First-principles data

| Formula | Method | Remark | VBO (film relative to the substrate) [eV] | CBO (film relative to the substrate) [eV] |
|---|---|---|---|---|
| tetragonal silver gallium telluride (101)/rhombohedral CaSnF<sub>6</sub>(01-12) | r2SCAN+rVV10 with HSE06 band edges | - | 5.92 | -0.996 |
| cubic chromium nitride (100)/rhombohedral KYS<sub>2</sub>(10-14) | r2SCAN+rVV10 with HSE06 band edges | - | 0.995 | -0.639 |
| tetragonal strontium hydride chloride (001)/cubic sodium bromide (100) | r2SCAN+rVV10 with HSE06 band edges | - | 0.580 | 0.284 |
| F-43m YPtSb(110) on Fm-3m Mg2Ge(110) | r2SCAN+rVV10 with HSE06 band edges | - | 0.670 | 0.891 |
| cubic aluminum antimonide (111)B/trigonal Mg<sub>4</sub>Nb<sub>2</sub>O<sub>9</sub>(0001) | r2SCAN+rVV10 with HSE06 band edges | - | 4.12 | 0.430 |
| cubic zinc sulfide (110)/cubic rubidium auride oxide (110), fit 4 | r2SCAN+rVV10 with HSE06 band edges | - | -2.98 | -0.546 |
| orthorhombic zinc chloride (010)/tetragonal calcium hydride bromide (001) | r2SCAN+rVV10 with HSE06 band edges | - | -2.25 | -1.83 |
| tetragonal zirconia(001)/tetragonal calcium tungstate (001) | r2SCAN+rVV10 with HSE06 band edges | - | 0.0161 | 0.127 |
| tetragonal Mg<sub>2</sub>NF(001)/cubic DyNiSb(100) | r2SCAN+rVV10 with HSE06 band edges | 4f levels left out | -1.85 | 1.39 |
| cubic aluminum arsenide (110)/rhombohedral boron(11-20) | r2SCAN+rVV10 with HSE06 band edges | - | -1.19 | -1.26 |
| rhombohedral Ba<sub>2</sub>PCl(10-14)/hexagonal BaAgSb(10-10) | r2SCAN+rVV10 with HSE06 band edges | - | -1.19 | 0.266 |
| tetragonal Si<sub>3</sub>Ge(112) [diamond structure (110)]/cubic gallium arsenide (110) | r2SCAN+rVV10 with HSE06 band edges | - | -0.0145 | -0.495 |